Simulation summary

According to scalar-relativistic r²SCAN, an isolated pair of neutral Sr and Hg atoms (lowest electronic state found) has an energy gap between the two lowest electronic configurations found at 0.35 Å of 0.42 eV, an energy gap between the two lowest electronic configurations found at 0.45 Å of 0.75 eV, an energy gap between the two lowest electronic configurations found at 0.5 Å of 0.16 eV, an energy gap between the two lowest electronic configurations found at 0.6 Å of 0.47 eV, an energy gap between the two lowest electronic configurations found at 0.7 Å of 0.52 eV and an energy gap between the two lowest electronic configurations found at 1.4 Å of 0.88 eV.
At the scalar-relativistic r²SCAN level, a pair of neutral Ar and Re atoms in vacuum (lowest-energy electronic state found) shows an energy gap between the two lowest electronic configurations found at 2 Å of 0.50 eV, an energy gap between the two lowest electronic configurations found at 2.2 Å of 0.84 eV, an energy gap between the two lowest electronic configurations found at 2.4 Å of 0.87 eV and an energy gap between the two lowest electronic configurations found at 2.6 Å of 0.93 eV.
According to scalar-relativistic r²SCAN, a pair of neutral Rb and Y atoms in vacuum (lowest-energy electronic state found) has an energy gap between the two lowest electronic configurations found at 0.5 Å of 0.17 eV, an energy gap between the two lowest electronic configurations found at 0.6 Å of 0.13 eV, an energy gap between the two lowest electronic configurations found at 0.7 Å of 0.32 eV, an energy gap between the two lowest electronic configurations found at 0.8 Å of 0.09 eV, an energy gap between the two lowest electronic configurations found at 0.9 Å of 0.08 eV and an energy gap between the two lowest electronic configurations found at 1 Å of 0.17 eV.
At the scalar-relativistic r²SCAN level, a pair of neutral Cr and Au atoms in vacuum (lowest-energy electronic state found) shows an energy gap between the two lowest electronic configurations found at 0.3 Å of 0.22 eV, an energy gap between the two lowest electronic configurations found at 0.35 Å of 0.71 eV, an energy gap between the two lowest electronic configurations found at 0.4 Å of 0.36 eV, an energy gap between the two lowest electronic configurations found at 0.45 Å of 0.64 eV, an energy gap between the two lowest electronic configurations found at 0.5 Å of 0.61 eV and an energy gap between the two lowest electronic configurations found at 0.6 Å of 0.36 eV.
According to scalar-relativistic r²SCAN, a pair of neutral He and Bi atoms in vacuum (lowest-energy electronic state found) has an energy gap between the two lowest electronic configurations found at 2.2 Å of 0.82 eV.
According to scalar-relativistic r²SCAN, a pair of neutral Ru and Ba atoms in vacuum (lowest-energy electronic state found) has an energy gap between the two lowest electronic configurations found at 0.7 Å of 0.55 eV, an energy gap between the two lowest electronic configurations found at 0.8 Å of 0.08 eV, an energy gap between the two lowest electronic configurations found at 0.9 Å of 0.09 eV, an energy gap between the two lowest electronic configurations found at 2 Å of 0.15 eV and an energy gap between the two lowest electronic configurations found at 2.2 Å of 0.56 eV.
According to scalar-relativistic r²SCAN, a pair of neutral C and Y atoms in vacuum (lowest-energy electronic state found) has an energy gap between the two lowest electronic configurations found at 0.3 Å of 0.61 eV, an energy gap between the two lowest electronic configurations found at 0.35 Å of 0.34 eV, an energy gap between the two lowest electronic configurations found at 0.4 Å of 0.24 eV, an energy gap between the two lowest electronic configurations found at 0.45 Å of 0.31 eV, an energy gap between the two lowest electronic configurations found at 0.5 Å of 0.20 eV and an energy gap between the two lowest electronic configurations found at 0.6 Å of 0.10 eV.
At the scalar-relativistic r²SCAN level, an isolated pair of neutral Ca and Nb atoms (lowest electronic state found) shows an energy gap between the two lowest electronic configurations found at 1.1 Å of 0.53 eV, an energy gap between the two lowest electronic configurations found at 1.2 Å of 0.44 eV, an energy gap between the two lowest electronic configurations found at 1.4 Å of 0.30 eV, an energy gap between the two lowest electronic configurations found at 1.5 Å of 0.42 eV, an energy gap between the two lowest electronic configurations found at 1.6 Å of 0.21 eV and an energy gap between the two lowest electronic configurations found at 1.8 Å of 0.03 eV.